[DFT (r2SCAN)] orthorhombic Hf2NiPt in Pmn2_1: formation energy per atom = -0.8 eV atom⁻¹
[r²SCAN+U] hexagonal Cs3V2Cl9 in P6_3/mmc: formation energy per atom = -1.9 eV atom⁻¹
[DFT (r2SCAN)] hexagonal KCdSb in P6_3/mmc: formation energy per atom = -0.5 eV atom⁻¹
[r²SCAN+rVV10] triclinic VS4 in P-1, spin polarization neglected: formation energy per atom = -0.6 eV atom⁻¹
[DFT (r2SCAN)] RbCrMo2O8 in P-3: formation energy per atom = -2.3 eV atom⁻¹
[DFT (LDA)] SrI2 in C2/m: formation energy per atom = -1.7 eV atom⁻¹; vs expt.: SrI2 (Pbca): formation enthalpy -561.49 kJ/mol (single crystal, 298.15 K, solution calorimetry)
[r²SCAN+U] monoclinic Ac2MnPdO6 in P2_1/c: formation energy per atom = -2.6 eV atom⁻¹
[DFT-PBE] tetragonal V4SiSb2 in I4/mcm: formation energy per atom = -0.3 eV atom⁻¹
[HSEsol] tetragonal ZnGa2SiN4 in I-4: formation energy per atom = -0.8 eV atom⁻¹
[DFT (r2SCAN)] tetragonal Ba4Cu2HgZnO8 in I4/mmm: formation energy per atom = -1.8 eV atom⁻¹
[r²SCAN+U] tetragonal Cs3Ni2I7 in I4/mmm: formation energy per atom = -1.0 eV atom⁻¹
[DFT (r2SCAN)] monoclinic LaY2GaO6 in P2_1: formation energy per atom = -3.4 eV atom⁻¹
[DFT (r2SCAN)] Hf2Zr3Si5 in Cmcm: formation energy per atom = -0.9 eV atom⁻¹
[DFT (r2SCAN)] hexagonal KPt2P in P6_3/mmc: formation energy per atom = -0.4 eV atom⁻¹
[DFT (r2SCAN)] tetragonal Eu4Sb2O in I4/mmm: formation energy per atom = -1.8 eV atom⁻¹
[r²SCAN+U] CrTa2O6 in P21/c: formation energy per atom = -2.9 eV atom⁻¹